Computed values

At the v2-sregTM level, BaB<sub>2</sub>PbO<sub>6</sub> in #148 ((10-10) biaxial strain, ε = +3%) shows a calculated minimum direct energy gap of 2.565 eV. According to PBEsol, Cd<sub>4</sub>BeS<sub>4</sub>Se in #160 has a ΔE<sub>f</sub> of -0.6 eV/atom. According to PBEsol, Al3In2P4Sb in P1 has an ε<sub>∞</sub> (isotropic average) of 10.30 and a long-wavelength index of refraction (isotropic average) of 3.210. At the PBEsol level, In2Al5N4As3 in Cm shows a bulk modulus B of 110 GPa. According to r2SCAN, Y2Fe2CSi2 in C2/m (at 1.5 GPa) has an average volume per atom of 15 Å^3/atom. At the r2SCAN level, La2YTl3S3TeSe2 in P1 shows a hole effective mass (harmonic mean over directions) of 0.415 m_e, an ω<sub>max</sub>(Γ) of the simulation cell of 230.6 cm⁻¹ and a mixing energy relative to La<sub>3</sub>Tl<sub>3</sub>S<sub>3</sub>TeSe<sub>2</sub> and Y<sub>3</sub>Tl<sub>3</sub>S<sub>3</sub>TeSe<sub>2</sub> in the Cm structure of 4.455 meV atom⁻¹. At the r2SCAN level, SrCu2Sn2 in C2/m shows an average volume per atom of 22 Å^3/atom. At the r2SCAN level, Au<sub>5</sub>Cu in #123 shows an average volume per atom of 17 Å^3/atom.